Simulation summary

At the rMS-RPBEl level, Co4InSe8 [F-43m, no. 216] shows a density of states within about 0.4 eV of the Fermi level of 0.482 states/eV per atom. According to r²SCAN, a neutral C vacancy in Zr5TaC2N4 [P-6m2] (48-atom cell) has a density of states within about 0.4 eV of the Fermi level of 0.259 states/eV per atom. At the HSE level, BaIr8P4 [P-1, no. 2] shows a density of states within about 0.4 eV of the Fermi level of 0.291 states/eV per atom. At the GGA-PBEsol level, Ir substituting for Co (site 3 of 4) in Ta3NbCo8 [P3m1] (1 in 24) shows a density of states within about 0.4 eV of the Fermi level of 1.395 states/eV per atom, a spin polarisation near the Fermi level of -2.63 % and a largest spin moment on one atom of 0.307 μB. At the BLYP level, CdCuBi4S8 [C2/m, no. 12] shows a density of states within about 0.4 eV of the Fermi level of 0.295 states/eV per atom. At the HSE06+D3(BJ) level, ordered PtSSe0.5Te0.5 [P3m1, no. 156] shows a density of states within about 0.4 eV of the Fermi level of 0.156 states/eV per atom. At the r²SCAN level, a neutral Fe-on-Hf antisite in Hf2MoFe3 [R-3m] (24-atom cell) (remark: not the ground state) shows a density of states within about 0.4 eV of the Fermi level of 0.701 states/eV per atom, a spin polarisation near the Fermi level of 17.74 %, a net spin moment of the cell of 25.99 μB and a largest spin moment on one atom of 3.172 μB. At the r²SCAN+SOC level, Ag3CuIn8 [P422, no. 89] shows a density of states within about 0.4 eV of the Fermi level of 0.359 states/eV per atom.